Relaxed structures from a DFT study of an adlayer of Al(CH3) on Al-terminated D023-ZrAl3(110)

They can include metastable forms and reference structures, such as a clean host or a free molecule. Learned potentials proposed many of the starting structures, and made any amorphous part.

A slab (Al80C14H42Zr18), relaxed in rev-vdW-DF2 with the first 48 atoms held:
154
Lattice="12.1265 0 0 -0.2084 12.1247 0 0 0 27.5" pbc="T T F"
Al 6.063 0 6
Al 0.993 1.01 6
Al 8.05 2.021 6
Al 2.979 3.031 6
Al 10.036 4.042 6
Al 4.966 5.052 6
Al -0.104 6.062 6
Al 6.952 7.073 6
Al 1.882 8.083 6
Al 8.938 9.094 6
Al 3.869 10.104 6
Al 10.925 11.114 6
Al 3.529 0.505 7.417
Zr 10.662 1.439 7.417
Zr 5.437 2.602 7.417
Al 0.444 3.537 7.417
Al 7.502 4.546 7.417
Zr 2.508 5.481 7.417
Zr 9.41 6.644 7.417
Al 4.416 7.579 7.417
Al 11.474 8.588 7.417
Zr 6.481 9.523 7.417
Zr 1.256 10.685 7.417
Al 8.389 11.62 7.417
Al 6.063 0 8.834
Al 0.993 1.01 8.834
Al 8.05 2.021 8.834
Al 2.979 3.031 8.834
Al 10.036 4.042 8.834
Al 4.966 5.052 8.834
Al -0.104 6.062 8.834
Al 6.952 7.073 8.834
Al 1.882 8.083 8.834
Al 8.938 9.094 8.834
Al 3.869 10.104 8.834
Al 10.925 11.114 8.834
Zr 3.451 0.581 10.25
Al 10.584 1.516 10.25
Al 5.515 2.525 10.25
Zr 0.522 3.46 10.25
Zr 7.423 4.623 10.25
Al 2.43 5.558 10.25
Al 9.488 6.567 10.25
Zr 4.495 7.502 10.25
Zr 11.396 8.665 10.25
Al 6.403 9.599 10.25
Al 1.334 10.608 10.25
Zr 8.467 11.543 10.25
Al 6.06 0.002 11.533
Al 3.864 10.11 11.545
Al 10.035 4.038 11.617
Al -0.093 6.068 11.616
Al 0.987 1.008 11.677
Al 8.046 2.04 11.653
Al 2.959 3.036 11.704
Al 4.997 5.06 11.72
Al 6.95 7.07 11.686
Al 1.874 8.091 11.672
Al 8.96 9.105 11.725
Al 10.915 11.088 11.746
Zr 10.648 1.477 13.048
Zr 5.436 2.582 13.024
Zr 2.506 5.506 13.039
Zr 9.441 6.591 13.036
Al 3.482 0.573 13.149
Zr 1.266 10.702 13.149
Al 0.471 3.563 13.204
Al 7.481 4.512 13.176
Al 4.448 7.523 13.211
Al 11.483 8.588 13.211
Zr 6.472 9.546 13.175
Al 8.404 11.653 13.152
Al 5.981 0.074 14.157
Al 3.838 10.121 14.15
Al 10.054 4.048 14.433
Al 12.001 6.037 14.445
Al 0.953 1.128 14.469
Al 8.04 2.054 14.465
Al 7.012 6.897 14.475
Al 1.931 7.989 14.485
Al 3.06 2.985 14.558
Al 4.926 5.092 14.586
Al 9.04 8.811 14.614
Al 10.726 11.254 14.661
Al 7.673 10.712 15.63
Al 5.611 8.637 15.737
Al 2.176 5.122 15.836
Al 0.442 9.789 15.805
Al 10.957 1.856 15.892
Al 5.878 2.999 15.884
Al 2.191 11.699 15.887
Al 9.157 6.231 15.965
H 4.709 0.619 16.419
Al 1.519 2.493 16.672
Al 8.441 3.605 16.717
Al 6.511 5.617 16.713
Al 11.668 4.421 16.791
Al 0.303 7.404 16.806
Al 10.156 9.583 16.79
H 4.489 11.006 16.756
C 3.9 11.926 16.835
H 7.612 0.603 17.193
C 7.288 11.643 17.343
H 3.68 9.029 17.393
C 4.738 8.754 17.517
C 2.918 5.533 17.639
C 1.255 10.724 17.602
H 6.25 11.461 17.646
H 9.729 0.492 17.744
C 10.684 1.019 17.677
H 3.365 6.531 17.683
H 11.493 0.283 17.79
H 4.252 2.372 17.782
C 5.33 2.575 17.766
H 3.712 4.784 17.773
C 9.39 6.757 17.904
H 1.322 11.772 17.949
H 3.751 12.121 17.908
H 8.643 7.54 18.103
H 4.783 7.803 18.051
H 5.225 9.513 18.149
H 2.08 10.168 18.067
H 0.325 10.384 18.082
H 5.856 1.712 18.195
H 7.944 11.331 18.163
H 10.358 7.123 18.274
H 5.512 3.441 18.418
H 10.749 1.728 18.509
H 2.217 5.43 18.473
H 9.122 5.891 18.527
C 1.885 2.082 18.595
C 8.463 3.121 18.656
C 6.265 6.026 18.655
C 0.784 7.618 18.735
C 9.88 9.87 18.746
H 2.638 1.304 18.781
H 8.489 2.033 18.799
C 11.653 4.456 18.794
H 1.857 7.85 18.809
H 6.571 7.056 18.887
H 5.234 5.883 19.006
H 8.84 9.633 19.02
H 0.952 1.781 19.095
H 2.245 2.998 19.089
H 7.533 3.482 19.112
H 10.092 10.9 19.061
H 11.365 3.462 19.162
H 9.3 3.559 19.212
H 0.549 4.633 19.153
H 6.914 5.364 19.246
H 0.237 8.464 19.173
H 10.994 5.197 19.259
H 10.518 9.193 19.332
H 0.586 6.737 19.356

A slab (Al80C14H42Zr18), relaxed in rev-vdW-DF2 with the first 48 atoms held:
154
Lattice="12.1265 0 0 -0.2084 12.1247 0 0 0 27.5" pbc="T T F"
Al 6.063 0 6
Al 0.993 1.01 6
Al 8.05 2.021 6
Al 2.979 3.031 6
Al 10.036 4.042 6
Al 4.966 5.052 6
Al -0.104 6.062 6
Al 6.952 7.073 6
Al 1.882 8.083 6
Al 8.938 9.094 6
Al 3.869 10.104 6
Al 10.925 11.114 6
Al 3.529 0.505 7.417
Zr 10.662 1.439 7.417
Zr 5.437 2.602 7.417
Al 0.444 3.537 7.417
Al 7.502 4.546 7.417
Zr 2.508 5.481 7.417
Zr 9.41 6.644 7.417
Al 4.416 7.579 7.417
Al 11.474 8.588 7.417
Zr 6.481 9.523 7.417
Zr 1.256 10.685 7.417
Al 8.389 11.62 7.417
Al 6.063 0 8.834
Al 0.993 1.01 8.834
Al 8.05 2.021 8.834
Al 2.979 3.031 8.834
Al 10.036 4.042 8.834
Al 4.966 5.052 8.834
Al -0.104 6.062 8.834
Al 6.952 7.073 8.834
Al 1.882 8.083 8.834
Al 8.938 9.094 8.834
Al 3.869 10.104 8.834
Al 10.925 11.114 8.834
Zr 3.451 0.581 10.25
Al 10.584 1.516 10.25
Al 5.515 2.525 10.25
Zr 0.522 3.46 10.25
Zr 7.423 4.623 10.25
Al 2.43 5.558 10.25
Al 9.488 6.567 10.25
Zr 4.495 7.502 10.25
Zr 11.396 8.665 10.25
Al 6.403 9.599 10.25
Al 1.334 10.608 10.25
Zr 8.467 11.543 10.25
Al 6.06 0.002 11.533
Al 3.863 10.109 11.546
Al 10.035 4.039 11.617
Al -0.093 6.068 11.616
Al 0.987 1.008 11.677
Al 8.046 2.04 11.653
Al 2.959 3.036 11.704
Al 4.997 5.06 11.719
Al 6.95 7.071 11.686
Al 1.874 8.091 11.672
Al 8.96 9.105 11.725
Al 10.915 11.088 11.747
Zr 10.648 1.477 13.048
Zr 5.436 2.581 13.024
Zr 2.506 5.506 13.039
Zr 9.44 6.591 13.036
Al 3.482 0.572 13.149
Zr 1.265 10.701 13.149
Al 0.471 3.563 13.204
Al 7.48 4.512 13.176
Al 4.449 7.523 13.21
Al 11.483 8.588 13.211
Zr 6.472 9.546 13.174
Al 8.404 11.654 13.152
Al 5.981 0.074 14.158
Al 3.838 10.12 14.151
Al 10.053 4.048 14.433
Al 12 6.036 14.445
Al 0.953 1.127 14.469
Al 8.039 2.054 14.465
Al 7.01 6.896 14.476
Al 1.931 7.989 14.485
Al 3.059 2.985 14.558
Al 4.926 5.092 14.586
Al 9.038 8.811 14.614
Al 10.725 11.255 14.662
Al 7.676 10.716 15.632
Al 5.615 8.641 15.737
Al 2.176 5.122 15.836
Al 0.441 9.788 15.806
Al 10.958 1.856 15.892
Al 5.876 2.998 15.884
Al 2.191 11.697 15.886
Al 9.155 6.228 15.966
H 4.711 0.616 16.417
Al 1.52 2.492 16.672
Al 8.44 3.603 16.717
Al 6.51 5.615 16.714
Al 11.668 4.421 16.79
Al 0.304 7.403 16.807
Al 10.155 9.58 16.791
H 4.487 11.004 16.761
C 3.9 11.924 16.835
H 7.604 0.604 17.201
C 7.289 11.643 17.348
H 3.678 9.021 17.387
C 4.737 8.751 17.514
C 2.917 5.532 17.64
C 1.256 10.722 17.602
H 9.73 0.49 17.741
C 10.685 1.018 17.676
H 3.364 6.53 17.684
H 6.253 11.451 17.652
H 11.494 0.282 17.789
H 4.249 2.371 17.781
C 5.327 2.574 17.767
H 3.712 4.782 17.773
H 3.958 -0.001 17.907
C 9.389 6.756 17.905
H 1.322 11.77 17.95
H 4.784 7.798 18.046
H 8.642 7.54 18.103
H 2.082 10.167 18.067
H 0.327 10.381 18.083
H 5.852 1.711 18.197
H 5.218 9.51 18.151
H 7.949 11.333 18.166
H 10.357 7.122 18.273
H 5.507 3.441 18.418
H 10.749 1.726 18.509
H 2.215 5.427 18.474
H 9.121 5.892 18.529
C 1.884 2.082 18.596
C 8.462 3.12 18.656
C 6.264 6.023 18.655
C 0.783 7.616 18.737
C 9.881 9.868 18.747
H 2.635 1.303 18.783
H 8.496 2.032 18.801
C 11.651 4.455 18.794
H 1.857 7.848 18.811
H 6.57 7.053 18.889
H 5.233 5.881 19.007
H 8.841 9.633 19.022
H 0.95 1.781 19.095
H 2.243 2.997 19.09
H 7.527 3.474 19.109
H 10.095 10.899 19.062
H 11.36 3.461 19.16
H 9.293 3.566 19.214
H 0.548 4.629 19.154
H 6.913 5.361 19.246
H 0.235 8.461 19.174
H 10.994 5.198 19.258
H 10.519 9.191 19.332
H 0.586 6.734 19.356

A slab (Al81C15H45Zr18), relaxed in rev-vdW-DF2 with the first 48 atoms held:
159
Lattice="12.1265 0 0 -0.2084 12.1247 0 0 0 27.5" pbc="T T F"
Al 6.063 0 6
Al 0.993 1.01 6
Al 8.05 2.021 6
Al 2.979 3.031 6
Al 10.036 4.042 6
Al 4.966 5.052 6
Al -0.104 6.062 6
Al 6.952 7.073 6
Al 1.882 8.083 6
Al 8.938 9.094 6
Al 3.869 10.104 6
Al 10.925 11.114 6
Al 3.529 0.505 7.417
Zr 10.662 1.439 7.417
Zr 5.437 2.602 7.417
Al 0.444 3.537 7.417
Al 7.502 4.546 7.417
Zr 2.508 5.481 7.417
Zr 9.41 6.644 7.417
Al 4.416 7.579 7.417
Al 11.474 8.588 7.417
Zr 6.481 9.523 7.417
Zr 1.256 10.685 7.417
Al 8.389 11.62 7.417
Al 6.063 0 8.834
Al 0.993 1.01 8.834
Al 8.05 2.021 8.834
Al 2.979 3.031 8.834
Al 10.036 4.042 8.834
Al 4.966 5.052 8.834
Al -0.104 6.062 8.834
Al 6.952 7.073 8.834
Al 1.882 8.083 8.834
Al 8.938 9.094 8.834
Al 3.869 10.104 8.834
Al 10.925 11.114 8.834
Zr 3.451 0.581 10.25
Al 10.584 1.516 10.25
Al 5.515 2.525 10.25
Zr 0.522 3.46 10.25
Zr 7.423 4.623 10.25
Al 2.43 5.558 10.25
Al 9.488 6.567 10.25
Zr 4.495 7.502 10.25
Zr 11.396 8.665 10.25
Al 6.403 9.599 10.25
Al 1.334 10.608 10.25
Zr 8.467 11.543 10.25
Al 8.039 2.011 11.622
Al 10.033 4.036 11.59
Al -0.1 6.062 11.625
Al 1.901 8.083 11.625
Al 3.857 10.107 11.634
Al 6.051 0.004 11.652
Al 1.001 1.017 11.674
Al 2.998 3.021 11.695
Al 4.983 5.062 11.714
Al 6.95 7.068 11.676
Al 8.965 9.102 11.73
Al 10.925 11.131 11.651
Zr 2.511 5.503 12.979
Zr 10.651 1.428 13.117
Zr 5.437 2.621 13.111
Al 0.473 3.543 13.112
Zr 9.401 6.61 13.074
Zr 6.463 9.513 13.061
Zr 1.245 10.679 13.051
Al 7.456 4.562 13.226
Al 4.384 7.587 13.191
Al 8.37 11.609 13.236
Al 3.533 0.567 13.272
Al 11.486 8.547 13.268
Al 10.073 4.035 14.28
Al 7.98 2.064 14.365
Al 0.069 5.986 14.376
Al 1.908 8.153 14.393
Al 10.924 11.005 14.415
Al 1.041 1.005 14.456
Al 6.888 7.078 14.525
Al 3.826 10.219 14.473
Al 5.872 12.059 14.469
Al 2.872 3.167 14.556
Al 4.956 5.071 14.609
Al 8.826 9.173 14.641
Al 11.698 2.644 15.808
Al 2.738 6.037 15.797
Al 10.501 7.537 15.807
Al 5.929 9.181 15.847
Al 9.726 0.852 15.874
Al 8.611 5.633 15.876
Al 1.739 11.176 15.964
Al 4.707 2.937 16.434
H 8.44 10.811 16.646
Al 4.416 0.141 16.72
Al 6.856 1.347 16.655
Al 2.202 1.824 16.749
Al 11.198 5.128 16.696
Al 3.414 8.571 16.685
Al 5.404 6.638 16.76
H 0.443 8.526 16.92
C 9.251 11.412 17.069
H 6.895 4.139 17.159
Al 8.092 8.237 17.19
H 10.132 10.764 17.153
H 8.553 3.506 17.265
C 7.947 4.421 17.301
C 11.548 8.337 17.285
H 6.252 10.74 17.416
C 10.766 1.856 17.542
C 2.012 5.68 17.612
H 1.647 4.646 17.676
H 11.129 9.276 17.659
H -0.168 11.316 17.658
H 1.185 6.37 17.824
C 6.623 9.756 17.774
C 0.893 11.055 17.775
H 9.73 1.981 17.895
H 11.175 0.936 17.977
H 11.282 2.684 18.047
H 11.611 7.653 18.141
H 8.978 11.749 18.08
H 8.061 4.864 18.3
H 0.949 10.078 18.256
C 4.636 3.519 18.363
H 2.752 5.832 18.41
H 7.495 10.069 18.37
H 5.878 9.349 18.47
H 1.34 11.79 18.452
C 7.295 1.268 18.619
H 3.849 4.242 18.588
C 2.974 8.659 18.63
C 1.766 2.091 18.691
H 5.593 3.912 18.724
C 11.131 4.954 18.695
C 5.683 6.505 18.739
C 4.232 11.904 18.707
H 1.942 8.325 18.809
H 8.298 1.625 18.885
H 4.417 2.61 18.937
H 7.183 0.25 19.018
H 0.8 1.668 18.988
H 1.781 3.153 18.971
H 10.176 4.516 19.021
H 6.532 5.886 19.05
C 8.75 7.914 19.038
H 3.217 11.655 19.043
H 6.579 1.913 19.147
H 11.947 4.336 19.097
H 3.092 9.657 19.063
H 4.9 11.111 19.061
H 4.737 0.7 19.23
H 11.223 5.943 19.168
H 4.779 6.074 19.19
H 9.244 6.941 19.164
H 5.817 7.501 19.178
H 3.636 7.974 19.177
H 2.541 1.592 19.29
H 9.487 8.695 19.289
H 7.93 7.981 19.768

A slab (Al81C15H45Zr18), relaxed in rev-vdW-DF2 with the first 48 atoms held:
159
Lattice="12.1265 0 0 -0.2084 12.1247 0 0 0 27.5" pbc="T T F"
Al 6.063 0 6
Al 0.993 1.01 6
Al 8.05 2.021 6
Al 2.979 3.031 6
Al 10.036 4.042 6
Al 4.966 5.052 6
Al -0.104 6.062 6
Al 6.952 7.073 6
Al 1.882 8.083 6
Al 8.938 9.094 6
Al 3.869 10.104 6
Al 10.925 11.114 6
Al 3.529 0.505 7.417
Zr 10.662 1.439 7.417
Zr 5.437 2.602 7.417
Al 0.444 3.537 7.417
Al 7.502 4.546 7.417
Zr 2.508 5.481 7.417
Zr 9.41 6.644 7.417
Al 4.416 7.579 7.417
Al 11.474 8.588 7.417
Zr 6.481 9.523 7.417
Zr 1.256 10.685 7.417
Al 8.389 11.62 7.417
Al 6.063 0 8.834
Al 0.993 1.01 8.834
Al 8.05 2.021 8.834
Al 2.979 3.031 8.834
Al 10.036 4.042 8.834
Al 4.966 5.052 8.834
Al -0.104 6.062 8.834
Al 6.952 7.073 8.834
Al 1.882 8.083 8.834
Al 8.938 9.094 8.834
Al 3.869 10.104 8.834
Al 10.925 11.114 8.834
Zr 3.451 0.581 10.25
Al 10.584 1.516 10.25
Al 5.515 2.525 10.25
Zr 0.522 3.46 10.25
Zr 7.423 4.623 10.25
Al 2.43 5.558 10.25
Al 9.488 6.567 10.25
Zr 4.495 7.502 10.25
Zr 11.396 8.665 10.25
Al 6.403 9.599 10.25
Al 1.334 10.608 10.25
Zr 8.467 11.543 10.25
Al 8.047 2.018 11.647
Al 10.076 4.033 11.625
Al -0.101 6.056 11.606
Al 3.864 10.08 11.647
Al 6.071 0.015 11.665
Al 1.012 1.024 11.704
Al 2.992 3.025 11.688
Al 4.973 5.058 11.696
Al 6.94 7.065 11.702
Al 1.886 8.084 11.658
Al 8.938 9.096 11.673
Al 10.916 11.085 11.689
Zr 10.677 1.407 12.985
Zr 2.513 5.458 13.03
Zr 6.477 9.494 13.039
Zr 1.232 10.691 13.038
Al 3.535 0.501 13.134
Zr 5.423 2.649 13.122
Al 7.54 4.578 13.133
Zr 9.422 6.698 13.075
Al 0.448 3.481 13.176
Al 8.461 11.549 13.165
Al 4.401 7.585 13.265
Al 11.472 8.628 13.255
Al -0.052 5.958 14.314
Al 8.209 1.841 14.371
Al 10.019 4.028 14.351
Al 3.758 10.177 14.422
Al 6.049 11.981 14.413
Al 1.89 8.004 14.455
Al 1.015 0.996 14.597
Al 2.926 3.076 14.639
Al 10.877 11.145 14.614
Al 4.839 5.162 14.684
Al 7.029 7.017 14.703
Al 8.71 9.258 14.677
Al 7.065 3.887 15.627
Al 10.182 7.32 15.648
Al 4.25 0.949 15.687
Al 10.9 1.946 15.776
Al 5.742 9.147 15.761
Al 1.223 10.423 15.771
Al 2.013 5.288 15.941
Al 6.757 1.404 16.542
Al 11.536 4.493 16.538
Al 1.341 2.585 16.745
Al 3.311 8.462 16.662
Al 4.647 3.409 16.789
Al 5.359 6.623 16.825
H 0.262 8.028 16.87
Al 10.185 9.861 16.853
H 8.501 5.548 17.034
C 8.04 4.562 17.212
C 11.352 7.979 17.236
Al 7.786 8.251 17.199
H 5.894 10.775 17.25
H 8.844 3.84 17.404
H 3.548 11.224 17.371
C 3.812 0.19 17.471
H 9.613 0.493 17.451
C 10.234 1.39 17.554
H 11.197 6.952 17.62
C 6.421 9.888 17.659
C 0.838 10.82 17.685
H 0.232 11.736 17.687
H 2.895 0.566 17.927
C 2.125 5.797 17.885
H 9.624 2.163 18.035
H 4.642 0.418 18.148
H 7.416 4.614 18.113
H 1.361 6.548 18.13
H 7.338 10.356 18.05
H 11.064 1.162 18.237
H 3.087 6.188 18.223
H 11.287 8.537 18.182
H 0.304 10.048 18.245
H 1.747 11.014 18.256
C 7.144 1.136 18.49
C 11.027 4.839 18.455
H 1.915 4.899 18.485
H 5.82 9.527 18.507
H 10.165 5.499 18.619
C 3.058 8.823 18.626
H 7.903 0.368 18.676
C 1.377 2.244 18.715
C 9.888 10.487 18.739
C 4.646 3.375 18.784
C 5.548 6.469 18.82
H 7.529 2.083 18.898
H 10.754 3.865 18.891
H 2.008 8.718 18.933
H 3.392 9.831 18.916
H 1.103 1.207 18.961
H 11.877 5.229 19.035
C 8.42 7.673 19.005
H 8.878 10.835 18.989
H 10.564 11.323 18.95
H 6.246 0.871 19.065
H 4.43 2.357 19.133
H 9.508 7.72 19.124
H 2.342 2.455 19.188
H 0.626 2.899 19.182
H 5.643 3.646 19.159
H 3.913 4.058 19.23
H 6.317 5.768 19.157
H 8.121 6.642 19.218
H 3.64 8.104 19.216
H 4.599 6.133 19.258
H 5.775 7.449 19.261
H 10.125 9.682 19.45
H 7.977 8.322 19.777

A slab (Al81C15H45Zr18), relaxed in rev-vdW-DF2 with the first 48 atoms held:
159
Lattice="12.1265 0 0 -0.2084 12.1247 0 0 0 27.5" pbc="T T F"
Al 6.063 0 6
Al 0.993 1.01 6
Al 8.05 2.021 6
Al 2.979 3.031 6
Al 10.036 4.042 6
Al 4.966 5.052 6
Al -0.104 6.062 6
Al 6.952 7.073 6
Al 1.882 8.083 6
Al 8.938 9.094 6
Al 3.869 10.104 6
Al 10.925 11.114 6
Al 3.529 0.505 7.417
Zr 10.662 1.439 7.417
Zr 5.437 2.602 7.417
Al 0.444 3.537 7.417
Al 7.502 4.546 7.417
Zr 2.508 5.481 7.417
Zr 9.41 6.644 7.417
Al 4.416 7.579 7.417
Al 11.474 8.588 7.417
Zr 6.481 9.523 7.417
Zr 1.256 10.685 7.417
Al 8.389 11.62 7.417
Al 6.063 0 8.834
Al 0.993 1.01 8.834
Al 8.05 2.021 8.834
Al 2.979 3.031 8.834
Al 10.036 4.042 8.834
Al 4.966 5.052 8.834
Al -0.104 6.062 8.834
Al 6.952 7.073 8.834
Al 1.882 8.083 8.834
Al 8.938 9.094 8.834
Al 3.869 10.104 8.834
Al 10.925 11.114 8.834
Zr 3.451 0.581 10.25
Al 10.584 1.516 10.25
Al 5.515 2.525 10.25
Zr 0.522 3.46 10.25
Zr 7.423 4.623 10.25
Al 2.43 5.558 10.25
Al 9.488 6.567 10.25
Zr 4.495 7.502 10.25
Zr 11.396 8.665 10.25
Al 6.403 9.599 10.25
Al 1.334 10.608 10.25
Zr 8.467 11.543 10.25
Al 6.049 0 11.641
Al 8.047 2.023 11.613
Al 10.066 4.031 11.603
Al -0.093 6.057 11.607
Al 1.898 8.079 11.619
Al 3.857 10.102 11.639
Al 0.998 1.018 11.677
Al 2.995 3.015 11.691
Al 4.984 5.063 11.691
Al 6.936 7.076 11.699
Al 8.953 9.103 11.715
Al 10.922 11.13 11.657
Zr 2.527 5.481 13.003
Zr 9.438 6.632 13.046
Zr 6.452 9.525 13.049
Zr 5.46 2.634 13.096
Al 0.481 3.528 13.12
Zr 1.249 10.689 13.058
Zr 10.654 1.437 13.151
Al 7.496 4.609 13.16
Al 4.417 7.583 13.228
Al 8.388 11.561 13.21
Al 3.528 0.583 13.271
Al 11.502 8.559 13.265
Al 8.021 1.907 14.324
Al 9.986 4.109 14.297
Al 0.033 5.971 14.33
Al 1.891 8.147 14.389
Al 10.931 10.99 14.424
Al 1.04 1.02 14.47
Al 3.791 10.207 14.487
Al 5.851 12.075 14.452
Al 2.922 3.105 14.589
Al 4.853 5.097 14.649
Al 8.793 9.207 14.645
Al 7.09 7.038 14.67
Al 10.299 7.315 15.639
Al 6.946 3.896 15.731
Al 11.66 2.679 15.818
Al 2.564 6.021 15.806
Al 5.85 9.116 15.781
Al 9.767 0.808 15.944
Al 1.716 11.151 15.953
Al 4.355 0.14 16.735
Al 6.818 1.347 16.695
Al 3.364 8.473 16.703
Al 2.133 1.758 16.782
Al 4.614 2.956 16.763
Al 0.077 5.063 16.824
Al 5.391 6.626 16.764
H 8.739 10.644 16.804
H 0.19 8.007 17.031
H 9.091 3.976 17.101
H 8.413 5.619 17.051
H 10.465 10.79 17.132
C 9.515 11.339 17.14
C 8.158 4.553 17.169
C 11.233 8.015 17.245
Al 7.96 8.315 17.153
H 6.187 10.799 17.247
H 10.917 9.049 17.418
C 10.611 1.939 17.571
C 2.064 5.363 17.729
C 6.545 9.844 17.682
H 3.16 5.287 17.828
C 0.899 10.856 17.751
H 9.57 1.798 17.906
H 0.505 9.851 17.915
H 0.072 11.571 17.861
H 10.834 2.94 17.96
H 11.227 1.221 18.129
H 1.755 4.378 18.12
H 7.732 4.398 18.171
H 11.05 7.465 18.169
H 9.329 11.648 18.18
H 7.415 10.196 18.263
H 1.749 6.144 18.432
H 5.799 9.5 18.41
H 1.626 11.072 18.543
C 7.364 1.296 18.635
H 10.271 5.188 18.647
C 1.648 1.971 18.72
C 4.741 3.403 18.725
C 11.367 5.118 18.651
C 5.66 6.484 18.74
C 3.01 8.482 18.677
C 4.198 11.82 18.701
H 7.908 0.391 18.938
H 7.971 2.174 18.903
H 0.802 2.647 18.899
H 1.993 8.794 18.946
H 3.587 10.938 18.913
H 5.726 3.822 18.968
H 6.57 5.953 19.043
C 8.592 7.953 19.001
H 1.371 0.99 19.132
H 3.158 7.461 19.052
H 5.19 11.654 19.135
H 3.942 0.535 19.241
H 6.455 1.349 19.245
H 4.671 2.433 19.237
H 3.974 4.053 19.162
H 11.637 4.221 19.234
H 4.806 5.979 19.207
H 11.761 5.973 19.222
H 9.032 6.96 19.157
H 5.698 7.496 19.167
H 3.714 9.114 19.237
H 2.502 2.344 19.298
H 9.356 8.705 19.258
H 7.755 8.07 19.705

A slab (Al81C15H45Zr18), relaxed in rev-vdW-DF2 with the first 48 atoms held:
159
Lattice="12.1265 0 0 -0.2084 12.1247 0 0 0 27.5" pbc="T T F"
Al 6.063 0 6
Al 0.993 1.01 6
Al 8.05 2.021 6
Al 2.979 3.031 6
Al 10.036 4.042 6
Al 4.966 5.052 6
Al -0.104 6.062 6
Al 6.952 7.073 6
Al 1.882 8.083 6
Al 8.938 9.094 6
Al 3.869 10.104 6
Al 10.925 11.114 6
Al 3.529 0.505 7.417
Zr 10.662 1.439 7.417
Zr 5.437 2.602 7.417
Al 0.444 3.537 7.417
Al 7.502 4.546 7.417
Zr 2.508 5.481 7.417
Zr 9.41 6.644 7.417
Al 4.416 7.579 7.417
Al 11.474 8.588 7.417
Zr 6.481 9.523 7.417
Zr 1.256 10.685 7.417
Al 8.389 11.62 7.417
Al 6.063 0 8.834
Al 0.993 1.01 8.834
Al 8.05 2.021 8.834
Al 2.979 3.031 8.834
Al 10.036 4.042 8.834
Al 4.966 5.052 8.834
Al -0.104 6.062 8.834
Al 6.952 7.073 8.834
Al 1.882 8.083 8.834
Al 8.938 9.094 8.834
Al 3.869 10.104 8.834
Al 10.925 11.114 8.834
Zr 3.451 0.581 10.25
Al 10.584 1.516 10.25
Al 5.515 2.525 10.25
Zr 0.522 3.46 10.25
Zr 7.423 4.623 10.25
Al 2.43 5.558 10.25
Al 9.488 6.567 10.25
Zr 4.495 7.502 10.25
Zr 11.396 8.665 10.25
Al 6.403 9.599 10.25
Al 1.334 10.608 10.25
Zr 8.467 11.543 10.25
Al 6.049 0.001 11.64
Al 8.039 2.014 11.629
Al 10.041 4.042 11.578
Al -0.099 6.065 11.611
Al 1.889 8.077 11.626
Al 3.857 10.101 11.626
Al 10.916 11.122 11.648
Al 1 1.009 11.66
Al 2.993 3.017 11.7
Al 4.971 5.063 11.718
Al 6.932 7.063 11.706
Al 8.944 9.077 11.665
Zr 2.493 5.513 13.03
Zr 6.46 9.542 13.043
Zr 1.263 10.66 13.028
Zr 10.655 1.426 13.108
Zr 5.442 2.603 13.095
Al 0.513 3.507 13.139
Zr 9.411 6.622 13.135
Al 7.456 4.554 13.173
Al 4.381 7.586 13.208
Al 8.354 11.643 13.199
Al 3.544 0.54 13.261
Al 11.498 8.548 13.264
Al 10.129 3.989 14.257
Al 1.058 0.998 14.418
Al 7.958 2.081 14.395
Al 0.039 5.978 14.403
Al 8.924 9.22 14.389
Al 10.952 11.01 14.391
Al 1.81 8.148 14.498
Al 3.859 10.139 14.471
Al 5.861 12.066 14.457
Al 2.907 3.118 14.555
Al 5.037 5.001 14.613
Al 6.859 7.177 14.55
Al 8.427 5.412 15.69
Al 9.631 0.736 15.834
Al 11.643 2.503 15.842
Al 2.978 6.075 15.772
Al 10.366 7.389 15.833
Al 6.042 9.347 15.926
Al 1.773 11.139 15.871
Al 4.718 2.857 16.472
H 8.542 10.503 16.52
Al 6.857 1.276 16.685
Al 2.193 1.705 16.728
Al 3.5 8.602 16.749
Al 4.416 0.058 16.757
Al 10.915 4.918 16.759
Al 5.474 6.698 16.756
H 10.258 10.636 16.915
C 9.309 11.189 16.9
Al 0.86 7.12 17.063
H 2.503 4.468 17.17
H 8.435 3.506 17.347
H 6.796 4.186 17.305
C 7.864 4.442 17.316
H 8.647 8.325 17.387
H 0.138 9.748 17.358
C 10.682 1.652 17.546
C 0.685 10.693 17.472
C 2.052 5.4 17.572
C 9.688 8.052 17.598
H -0.056 11.499 17.558
C 6.573 9.876 17.784
H 11.05 0.696 17.934
H 9.657 1.801 17.923
H 1.091 5.01 17.95
H 6.733 10.952 17.898
H 10.192 8.918 18.039
H 9.069 11.416 17.951
H 11.257 2.415 18.086
H 7.485 9.368 18.114
H 8.073 5.009 18.232
H 9.673 7.24 18.334
C 4.649 3.583 18.364
H 4.542 4.668 18.448
H 2.645 5.708 18.444
H 1.246 10.67 18.415
H 5.782 9.576 18.477
C 7.353 1.254 18.641
C 1.619 1.864 18.645
C 6.122 6.689 18.649
H 7.134 7.12 18.678
C 3.271 8.704 18.735
C 4.117 11.922 18.749
C 10.75 4.686 18.758
H 8.065 0.469 18.931
H 0.874 1.099 18.899
H 7.773 2.227 18.938
H 1.194 2.851 18.885
H 3.796 3.131 18.888
H 5.562 3.292 18.904
H 10.102 3.829 18.983
C 0.376 7.548 18.954
H 3.152 11.48 19.036
H 6.158 5.703 19.124
H 0.231 8.616 19.149
H 2.37 9.217 19.082
H 4.37 0.8 19.199
H 6.443 1.102 19.235
H 10.267 5.566 19.204
H 11.58 7.036 19.24
H 3.265 7.689 19.157
H 4.131 9.228 19.17
H 4.918 11.325 19.197
H 2.479 1.703 19.306
H 11.701 4.532 19.291
H 5.476 7.336 19.259
H 1.176 7.182 19.614
